Q: What does r2SCAN+rVV10 give for Na2CuPdCl6 in P21/m?
A: The density is 3.04 g/cm³ and the cohesive energy is 3.15 eV/atom.

Task: estimate the r2SCAN result for Li₅Be₂Cd₃P₅ in P1, No. 1 (no spin).
Answer: density 3.56 g/cm³ and cohesive energy 2.91 eV/atom

Task: estimate the r2SCAN result for Cu₃O₄ in Fm3̄m, No. 225.
Answer: density 4.83 g/cm³, cohesive energy 3.78 eV/atom and states at Fermi level 0.304 per eV per atom

Q: What does r2SCAN give for K₂Au₃Si₂ in R3̄m, No. 166?
A: The density is 6.51 g/cm³, the energy above competing phases is 54 meV/atom, the cohesive energy is 3.33 eV/atom and the states at Fermi level is 0.25 per eV per atom.

Q: What does r2SCAN give for NaMnP in Pnma, No. 62?
A: The density is 3.37 g/cm³, the energy above competing phases is 80 meV/atom and the cohesive energy is 3.20 eV/atom.
Experiment gives NaMnP (Cu2Sb type, P4/nmm) a density of 3.13 g/cm³ (measured density).

Task: estimate the r2SCAN+U+rVV10 result for LiMnO₂ in Cmc2₁, No. 36.
Answer: density 3.93 g/cm³
Measurements on LiMnO2 (orthorhombic, Pmmn) find a density of 4.2 g/cm³.

Task: estimate the r2SCAN result for Li5SrBeN3 in C2/m.
Answer: density 2.68 g/cm³, energy above competing phases 102 meV/atom and cohesive energy 3.36 eV/atom

Q: What does r2SCAN give for MgV2O4 in I41/amd?
A: The density is 4.27 g/cm³, the energy above competing phases is -26 meV/atom and the cohesive energy is 5.97 eV/atom.
In experiments on MgV2O4 (magnesiocoulsonite, spinel, Fd-3m), the density is 4.31 g/cm³ (natural mineral).

Task: estimate the r2SCAN result for Cu2TiBr6 in C2/m.
Answer: density 4.26 g/cm³ and cohesive energy 3.17 eV/atom

Q: What does PBE give for KVP₂S₇ in C2, No. 5?
A: The density is 2.24 g/cm³, the energy above competing phases is 6 meV/atom and the cohesive energy is 3.74 eV/atom.

Task: estimate the r2SCAN result for V₅O₄(PO₄)₂ in P1̄, No. 2.
Answer: density 4.34 g/cm³, energy above competing phases 27 meV/atom and cohesive energy 5.93 eV/atom

Task: estimate the r2SCAN+rVV10 result for KNa(NO₃)₂ in R3̄, No. 148.
Answer: density 2.25 g/cm³, energy above competing phases 16 meV/atom and cohesive energy 3.94 eV/atom

Q: What does r2SCAN give for Ag₃NbO₄ in P2/c, No. 13?
A: The density is 7.19 g/cm³, the energy above competing phases is 58 meV/atom and the cohesive energy is 4.61 eV/atom.

Q: What does PBE give for Eu₃Cu₂P₂N in R3̄m, No. 166?
A: The density is 7.26 g/cm³, the energy above competing phases is 20 meV/atom, the cohesive energy is 4.05 eV/atom and the states at Fermi level is 1.16 per eV per atom.

Q: What does r2SCAN give for Hg4SO4 in Fddd (no spin)?
A: The density is 8.32 g/cm³, the cohesive energy is 2.48 eV/atom and the states at Fermi level is 0.13 per eV per atom.

Task: estimate the r2SCAN result for Li₂MgRuH₆ in P3̄1m, No. 162.
Answer: density 2.32 g/cm³, energy above competing phases 14 meV/atom and cohesive energy 2.95 eV/atom